First-principles data

At the transition-state theory on rev-vdW-DF2//r2SCAN+rVV10 (no better than guessing on published processes) level, the initial uptake of tricarbonyl(trimethylenemethane)ruthenium after the inhibitor (dimethylamino)trimethylsilane (100 Pa; a layer with a one-molecule gap in each cell wherever it stays, which leaves NiSi(010) with none) on bare NiSi(010), in the setting Pnma, whose b is the shortest axis versus amorphous SiO2 with 4.1 OH per nm² (under 10 Pa of precursor) (remark: this method missed its lab check on sticking probabilities; first steps on ideal surfaces, not a film's selectivity; one patch of a glass that a learned potential made; the reference surface relaxed to a lower form; the slab has a lower form; this approach missed its lab check on selectivity; uptake on NiSi(010) may be too high; uptake on SiO2 is rough) shows a decades of uptake selectivity, NiSi(010) over SiO2, at 150 °C of 20.1.